When a (100)-oriented film of WP (thickness t ≈ 9 Å) is calculated with PW91, the density of states within about 0.2 eV of the Fermi energy is 0.569 states/eV per atom.

When the point defect Cd_In (next to 10 In and 2 Sn) in orthorhombic In3Sn (Cmmm) (1 of 24 replaced) is calculated with DFT (PBE) (remark: doubtful), the density of states within about 0.4 eV of the Fermi energy is 0.449 states/eV per atom.

When the point defect Pb_Sc in rhombohedral ScIn2AlO6 (R3) (1 of 4 replaced) is calculated with DFT (PBEsol), the energy of substitution is 7.48 eV.

When the (001) surface of Ga2Al2GeO8 (C2/m) (7.6 Å film) is calculated with DFT (LDA) (remark: doubtful: it includes the strain energy of another functional's geometry), the surface formation energy is 1.87 J/m2.

When NiCuAl (Cm) is calculated with DFT (PBE), the a-axis lattice constant is 10.72 Å, the lattice constant b is 2.730 Å, the unit-cell edge length c is 5.202 Å, the ρ is 6.684 g/cc, the average nearest-neighbor distance is 2.483 Å and the conventional unit cell angle β is 103.3 °.

We ran DFT (PBE) on a D019 Ni3Sn(0001) slab (8.4-Å-thick slab) (remark: doubtful: it includes the strain energy of another functional's geometry) and found that its surface formation energy is 1.30 J/m2.

We ran optB88-vdW on orthorhombic NbW2MoSe8 (Imm2) (remark: doubtful) and found that its density of states within about 0.4 eV of the Fermi energy is 0.296 states/eV per atom.

When a tetragonal ordered CdS0.5Se0.5(110) slab (P4/mmm) (11.0-Å-thick slab) is calculated with DFT (PBEsol), the ionisation energy is 5.16 eV.

When a neutral Mo vacancy (site 3 of 3) in NbMo3Se8 (Pmm2) (24-atom cell, from the pure elements) is calculated with PBE+D3(BJ), the ΔEf is 5.25 eV.

When a 2D slab of monoclinic ordered InTe0.5Se0.25S0.25 (Pm) (1L nanosheet) is calculated with PBE+D3(BJ) (remark: doubtful), the ionisation energy is 5.17 eV.

When an orthorhombic CoPtNiAl3(010) slab (Amm2) (8.2-Å-thick slab) is calculated with DFT (PBEsol), the magnetization M is 0.01 μ_B/atom.

When monoclinic ordered Hf0.75Zr0.25S1.25Se0.75 (Pm) is calculated with r²SCAN+D3(BJ), the mean interlayer distance is 6.016 Å.

We ran PW91 on monoclinic ordered In0.5Al0.125Ga0.375P0.75As0.25 (Pm) (remark: doubtful: it includes the strain energy of another functional's geometry) and found that its In2Ga2P3As–In2Al2P3As mixing energy (R3m endmembers as reference) is 0.743 meV/atom.

We ran PET-OMat-S+D3(BJ) (machine-learned potential) on monoclinic ordered Mg0.25Cd0.25Hg0.25Zn0.25Te (C2) and found that its Cd2HgZnTe4–Mg2HgZnTe4 mixing energy (I-4 endmembers as reference) is 0.352 meV/atom.

When a rhombohedral ordered Mg0.5Zn0.5Te(11-20) slab (R3m) (6.6-Å-thick slab) is calculated with DFT (LDA), the CBM depth below vacuum is 3.77 eV.

When a tetragonal CsRbFCl(110) slab (P4mm) (6.3-Å-thick slab) is calculated with DFT (PBE), the theoretical lowest direct band-gap energy E_dir is 4.647 eV.